DFT results

## Na2TiSbO5F in Pc, No. 7
r2SCAN results
density: 4.66 g/cc
ΔE vs. competing phases: 35 meV atom⁻¹
cohesive energy: 4.89 eV per atom

## K2NiC2 in P-3m1
r2SCAN results
density: 2.40 g/cc
ΔE vs. competing phases: 81 meV atom⁻¹
cohesive energy: 4.26 eV per atom

## CuCr2O4 in I41/amd
r2SCAN results
density: 5.47 g/cc
ΔE vs. competing phases: 8 meV atom⁻¹
cohesive energy: 5.13 eV per atom
experiment: density 5.4 g/cm³ (tetragonal, 298 K)

## CeTh7 in Fm-3m, No. 225
r2SCAN results
density: 11.56 g/cc
ΔE vs. competing phases: 8 meV atom⁻¹
cohesive energy: 5.69 eV per atom
Fermi-level density of states: 1.40 per eV per atom

## AgCoF6 in P-1, No. 2
r²SCAN+rVV10 results
density: 4.66 g/cc
ΔE vs. competing phases: -3 meV atom⁻¹
cohesive energy: 3.37 eV per atom

## La2CCl in R-3m, No. 166
PBE results
density: 5.68 g/cc
ΔE vs. competing phases: -6 meV atom⁻¹
cohesive energy: 5.48 eV per atom
Fermi-level density of states: 0.44 per eV per atom

## MnZr6I12 in R-3
r²SCAN+U+rVV10 results
density: 5.52 g/cc
ΔE vs. competing phases: 59 meV atom⁻¹

## Y2Mn3RuGe4 in P-4m2, No. 115
r2SCAN results
density: 6.88 g/cc
ΔE vs. competing phases: -8 meV atom⁻¹
cohesive energy: 4.61 eV per atom
Fermi-level density of states: 0.31 per eV per atom